Q: What does r²SCAN + Kubo-Greenwood on PBEsol geometries give for randomly placed Ga atoms on Al sites in Al3Sc in Pm-3m (5.8 per 100 lattice sites, or 8% of the Al sites, atoms at rest, averaged over directions) (remark: the extrapolation to zero broadening is over 20% unsure)?
A: The residual resistivity is 1.4 μΩ cm and the residual resistivity per defect concentration is 0.24 μΩ cm per % of sites.

Task: estimate the PBEsol + Kubo-Greenwood result for randomly placed Ar atoms on Al sites in copper dialuminide in I4/mcm, no. 140 (2.9 per 100 lattice sites, or 4% of the Al sites, atoms at rest, averaged over directions) (remark: many defects may have changed form on relaxing).
Answer: residual resistivity 27.8 μΩ cm and residual resistivity per defect concentration 9.7 μΩ cm per % of sites